compound  symmetry  functional  result
EuSrCs2Sb2  P-4m2, No. 115  r2SCAN+rVV10  electron mass (in the ab plane) 0.42 m_e; electron mass (along c) 0.48 m_e
RbLa2AgS4  Cmcm  r2SCAN+rVV10  electron mass (along a) 0.48 m_e; electron mass (along b) 1.1 m_e; electron mass (along c) 4.5 m_e
C12H14Br2N2O4Zn  P-1, No. 2  r2SCAN+rVV10  electron mass (at 5° from [1−10]) 13 m_e; electron mass (at 12° from [110]) 34 m_e
C10H13ClN4O5S2  P-1, No. 2  r2SCAN+rVV10  electron mass (at 6° from a) 3.4 m_e; electron mass (at 7° from the normal to the ac plane) 11 m_e
C2H8B2F6LiNO  Cmcm, No. 63  r2SCAN+rVV10  electron mass (along a) 0.84 m_e; electron mass (along c) 1.1 m_e; electron mass (along b) 1.6 m_e
Cu2SiTe3  Fdd2, No. 43  r2SCAN+rVV10  electron mass (along a) 0.26 m_e; electron mass (along c) 0.36 m_e; electron mass (along b) 0.67 m_e
Mo2GdTlO8  P-3m1, No. 164  r2SCAN  electron mass (in the ab plane) 1.1 m_e
MgGaMoO4  Imma  r2SCAN+U  electron mass (along c) 0.45 m_e; electron mass (along a) 0.47 m_e; electron mass (along b) 0.49 m_e
InScTl2Br6  R-3, No. 148  r2SCAN+rVV10  electron mass (in the ab plane) 1.2 m_e; electron mass (along c) 0.79 m_e
UGaLiCl6  P-31c, No. 163  r2SCAN+U  electron mass (in the ab plane) 22 m_e; electron mass (along c) 37 m_e
WIrTe4  Cm, No. 8  r2SCAN+rVV10  electron mass (along c) 0.61 m_e; electron mass (along b) 1.9 m_e; electron mass (normal to the bc plane) 3.7 m_e
CdHgCaF6  P42nm, No. 102  r2SCAN  electron mass (in the ab plane) 0.59 m_e; electron mass (along c) 0.57 m_e
LiTiO2  Fddd  r2SCAN+U  electron mass (along a) 0.55 m_e; electron mass (along b) 0.58 m_e; electron mass (along c) 3.0 m_e
PdSO3  P21/m  r2SCAN+rVV10  electron mass (along a) 1.6 m_e; electron mass (normal to the ab plane) 5.1 m_e; electron mass (along b) 5.3 m_e
Ru2MgO6  P-31m, No. 162  r2SCAN  electron mass (in the ab plane) 1.6 m_e; electron mass (along c) 5.7 m_e
CuKAsO4  I-4, No. 82  r2SCAN  electron mass (in the ab plane) 25 m_e; electron mass (along c) 24 m_e
Ba4AsI5  C2/m  r2SCAN+rVV10  electron mass (along b) 0.37 m_e; electron mass (along c) 0.43 m_e; electron mass (normal to the bc plane) 2.4 m_e
Cu3CsO2  P-3m1, No. 164  r2SCAN  electron mass (in the ab plane) 0.94 m_e; electron mass (along c) 3.8 m_e
BaCuSe2O6  P21/c, No. 14  r2SCAN  electron mass (at 2° from the normal to the ab plane) 25 m_e; electron mass (along b) 29 m_e
CrPb3O6  Cmc21, No. 36  r2SCAN+rVV10  electron mass (along c) 1.5 m_e; electron mass (along a) 2.2 m_e; electron mass (along b) 2.4 m_e
needle-like HfSrSe3  Pnma, No. 62  r2SCAN+rVV10  electron mass (along b) 0.25 m_e; electron mass (along a) 0.84 m_e; electron mass (along c) 1.4 m_e
In2TeSe4  I4/m  r2SCAN+rVV10  electron mass (in the ab plane) 0.24 m_e; electron mass (along c) 0.25 m_e
InZnAgF6  P-31c, No. 163  r2SCAN  electron mass (in the ab plane) 0.48 m_e; electron mass (along c) 0.54 m_e
VCe8S17  C2/m, No. 12  r2SCAN  electron mass (at 8° from c) 17 m_e; electron mass (along b) 36 m_e